| Formula | System | Functional | Remark | Result |
|---|---|---|---|---|
| N,N'-dimethylacetamidine adsorbed on hydroxylated α-Al2O3(0001), with 15.3 bridging OH per nm² | coverage 0.73 per nm², intact | r²SCAN+rVV10 | - | adsorption-induced deformation energy of the surface 0.15 eV; adsorbate distortion energy 0.17 eV; interaction energy between the deformed adsorbate and the deformed surface -1.22 eV; nonlocal dispersion contribution to the adsorption energy -0.34 eV |
| MgCp2 adsorbed on Si(100)-(2×1), with one H on each dimer atom | molecular adsorbate, areal density 0.85 nm⁻² | r²SCAN+rVV10 | - | adsorption-induced deformation energy of the surface 0.00 eV; adsorbate distortion energy 0.00 eV; interaction energy between the deformed adsorbate and the deformed surface -0.47 eV; nonlocal dispersion contribution to the adsorption energy -0.39 eV |
| hexafluorobutadiene adsorbed on α-cristobalite SiO2(101) with 4.9 single silanols per nm² | coverage 0.61 per nm², intact | r²SCAN+rVV10 | - | adsorption-induced deformation energy of the surface 0.06 eV; adsorbate distortion energy 0.01 eV; interaction energy between the deformed adsorbate and the deformed surface -0.64 eV; nonlocal dispersion contribution to the adsorption energy -0.31 eV |
| atomic N adsorbed on bare TiN(111), ending in Ti | 1.08 adsorbates per nm² | r²SCAN+rVV10 | the slab's magnetism is unchecked; the slab's magnetism is probably much exaggerated | adsorption-induced deformation energy of the surface 0.27 eV; interaction energy between the deformed adsorbate and the deformed surface -7.93 eV; nonlocal dispersion contribution to the adsorption energy -0.09 eV; adsorption-induced change in zero-point energy 0.09 eV; largest harmonic wavenumber of the adsorbed species 629 cm^-1 |
| N₂O adsorbed on the hydroxylated monoclinic HfO₂ (1̄11) surface (2.3 terminal OH/nm² and 2.3 bridging OH/nm²) | molecular adsorbate, areal density 0.76 nm⁻² | r²SCAN+rVV10 | - | adsorption-induced deformation energy of the surface 0.04 eV; adsorbate distortion energy 0.01 eV; interaction energy between the deformed adsorbate and the deformed surface -0.67 eV; nonlocal dispersion contribution to the adsorption energy -0.21 eV; adsorption-induced change in zero-point energy 0.03 eV; largest harmonic wavenumber of the adsorbed species 2367 cm^-1 |
| CoCp(CO)2 adsorbed on bare anatase TiO2(101) | molecular adsorbate, areal density 0.86 nm⁻² | r²SCAN+rVV10 | - | adsorption-induced deformation energy of the surface 0.08 eV; adsorbate distortion energy 0.02 eV; interaction energy between the deformed adsorbate and the deformed surface -1.08 eV; nonlocal dispersion contribution to the adsorption energy -0.47 eV |
| Zr(OEt)4 adsorbed on bare Cu(111) | molecular adsorbate, areal density 0.67 nm⁻² | r²SCAN+rVV10 | - | adsorption-induced deformation energy of the surface 0.14 eV; adsorbate distortion energy 1.10 eV; interaction energy between the deformed adsorbate and the deformed surface -3.08 eV; nonlocal dispersion contribution to the adsorption energy -1.06 eV |
| MeOH adsorbed on bare C54-TiSi2(001) | coverage 0.64 per nm², intact | r²SCAN+rVV10 | the thin slab distorts; the surface is metastable, as it has a lower form | adsorption-induced deformation energy of the surface 0.05 eV; adsorbate distortion energy 0.02 eV; interaction energy between the deformed adsorbate and the deformed surface -1.25 eV; nonlocal dispersion contribution to the adsorption energy -0.19 eV; adsorption-induced change in zero-point energy 0.05 eV; largest harmonic wavenumber of the adsorbed species 3675 cm^-1 |